{"compound": "formation of 2 O* from surface-bound O2 on the (211) facet of Ir with 1.6 Cp rings per nm² already adsorbed", "system": "slab cell with a surface area of 1.82 nm²", "method": "harmonic transition-state theory on RPBE//rev-vdW-DF2", "log10(k_1/s⁻¹), forward step, T = 200 °C": 12.9, "log10(k_1/s⁻¹), forward step, T = 300 °C": 12.9, "log10(k_1/s⁻¹), forward step, T = 400 °C": 12.9, "common logarithm of the rate constant of the back reaction in s⁻¹ per site, at 300 °C and unit coverages": -8.8}
{"compound": "elementary step Rh(hfac)(CO)2* → Rh(hfac)(CO)* + CO* on H-precovered Rh(211) (10.1 H/nm²)", "system": "1.78 nm² cell, hfac: hexafluoroacetylacetonate", "method": "harmonic transition-state theory on r2SCAN+rVV10//rev-vdW-DF2", "remark": "the same calculation in rev-vdW-DF2 missed its lab check on clean surfaces' barriers; the slab's lower magnetic state isn't used; may be too fast, as any rise to the separated fragments isn't counted", "log10(k_1/s⁻¹), forward step, T = 200 °C": 12.5, "log10(k_1/s⁻¹), forward step, T = 300 °C": 12.6, "log10(k_1/s⁻¹), forward step, T = 400 °C": 12.6, "base-10 logarithm of the reaction probability per incident gas molecule at 300 °C, if not blocked by the layer": 0.0}
{"compound": "reaction CH3C* → CH3* + C* on Al/Cu-terminated η2-CuAl(001) (axes b < c < a)", "method": "harmonic transition-state theory on RPBE//rev-vdW-DF2", "log10(k_1/s⁻¹), forward step, T = 200 °C": -6.4, "log10(k_1/s⁻¹), forward step, T = 300 °C": -3.0, "log10(k_1/s⁻¹), forward step, T = 400 °C": -0.7, "common logarithm of the rate constant of the back reaction in s⁻¹ per site, at 300 °C and unit coverages": -2.0}
{"compound": "surface reaction SiH2Cl2* → SiHCl2* + H* over PtSi(011), Si-terminated, axes b < a < c, with a preadsorbed Cl density of 6.3 per nm²", "system": "slab cell with a surface area of 1.58 nm²", "method": "harmonic transition-state theory on rev-vdW-DF2", "remark": "this method missed its lab check on clean surfaces' barriers; the surface itself rearranges", "log10(k_1/s⁻¹), forward step, T = 200 °C": 1.6, "log10(k_1/s⁻¹), forward step, T = 300 °C": 3.3, "log10(k_1/s⁻¹), forward step, T = 400 °C": 4.4, "common logarithm of the rate constant of the back reaction in s⁻¹ per site, at 300 °C and unit coverages": 5.5, "base-10 logarithm of the reaction probability per incident gas molecule at 300 °C, if not blocked by the layer": -10.7}